## F7RbW (R3m)
DFT-PBE results
magnetization M: 0.0 μB per atom

## GaMgSbTe (Pmm2)
r²SCAN+rVV10 results
E_f: -0.6 eV atom⁻¹

## Th(AsO4)Cl (C2/m)
hybrid DFT (HSE06) results
computed electronic band gap: 5.7 eV

## SbSr (Pmmn)
DFT (r2SCAN) results
cell volume per atom: 38 Å3/atom